Compound & System & Functional & Remark & Ea from the adsorbed state [eV] & TS energy relative to separated reactants [eV] \\
\hline
methylated amorphous SiO2 (a model of SiOCH), with 2.8 Si-CH3 and 1.4 OH per nm² & reaction O-H* + Hf(MeCp)2Me2 → O-Hf(MeCp)Me2* + MeCpH (Hf(MeCp)2Me2 = dimethylbis(methylcyclopentadienyl)hafnium), 1.45 nm² cell & rev-vdW-DF2//r²SCAN+rVV10 & r2SCAN+rVV10 missed its lab check on barriers; one patch of a glass that a learned potential made; the slab may have a lower form & 1.29 & 0.55 \\